Calculated properties

| Compound | Space group | System | Theory | Remark | Highest-frequency Γ mode without LO–TO splitting [cm-1] |
|---|---|---|---|---|---|
| ZnRh₂Ba₂ | R3̄m | (0001) biaxial strain, ε = -1.6% | PET-OMat-S (machine-learned potential) | without LO-TO splitting | 219 |
| BaCd2Sb | P4mm | - | HSE06 hybrid DFT | without LO-TO splitting | 124 |
| GaPtV | P6̄2m | - | MACE-MPA-0 (machine-learned potential) | without LO-TO splitting | 219 |
| Ag₂RhMg₃ | P4/mmm | - | PET-MAD-S 1.6 (machine-learned potential) | without LO-TO splitting | 323 |
| Zn₂HgCdSe₄ | P3m1 | - | Stillinger-Weber (force field) | without LO-TO splitting | 321 |
| Pt3Ag2Cu | P-3m1 | - | EAM (force field) | without LO-TO splitting | 234 |
| FeB-type titanium monosilicide | - | [100]–[010] shear strain: +1.12% | CHGNet 0.3.0 (machine-learned potential) | without LO-TO splitting | 362 |
| Lu₃LaO₄F₄ | Imm2 | - | r2SCAN meta-GGA | without LO-TO splitting | 574 |
| Au₃RbSi | R3m | (112̄0) biaxial strain, ε = +1.5% | HSE06 hybrid DFT | without LO-TO splitting | 297 |
| Pt₃SnZrSe₁₀ | P3m1 | - | r²SCAN+D3(BJ) | without LO-TO splitting | 268 |
| ScPdCuGe2 | I-4m2 | -3.6% biaxial strain in the (001) plane | r2SCAN meta-GGA | without LO-TO splitting | 304 |
| WBaS₄ | I4₁/a | - | DFT (PBEsol) | without LO-TO splitting | 479 |
| TiBaN₂ | I4̄2d | - | DFT (PBEsol) | without LO-TO splitting | 845 |
| SnGe₇C₄ | P3m1 | uniaxially strained by +1% along [112̄0] | DFT (PBEsol) | without LO-TO splitting | 661 |
| YMn2Ga2 | I4/mmm | - | PET-OMat-S (machine-learned potential) | not the ground state; without LO-TO splitting | 252 |
| BiIn₂RbI₆ | R3 | - | PET-MAD-S 1.6 (machine-learned potential) | without LO-TO splitting | 104 |
| In₄CdP₄Se | R3m | - | PET-OMAD-S (machine-learned potential) | without LO-TO splitting | 323 |
| tin(II) oxide (SnO) | Pmn2₁ | [100]–[001] shear strain: +1.2% | r²SCAN+rVV10 | without LO-TO splitting | 527 |
| Au₄Sr₄As₃P | Imm2 | (001) biaxial strain, ε = -0.5% | HSE06 hybrid DFT | without LO-TO splitting | 306 |
| ZrMoN | P4/nmm | at 16 GPa | MACE-MPA-0 (machine-learned potential) | without LO-TO splitting | 615 |
| H₆O₂ICl | R3m | - | PET-MAD-S 1.6+D3(BJ) (machine-learned potential) | without LO-TO splitting | 3014 |
| Co₄NbTa₃Ge₄ | P4̄3m | uniaxially strained by +1% along [110] | DFT (PBEsol) | without LO-TO splitting | 317 |
| SnSr₆GeNF | F4̄3m | constrained to the Sr₆SnPbNF lattice | HSE06 hybrid DFT | without LO-TO splitting | 377 |
| tungstia (WO₃) | P4̄2₁m | (100) biaxial strain, ε = -2.25% | DFT (PBEsol) | without LO-TO splitting | 1035 |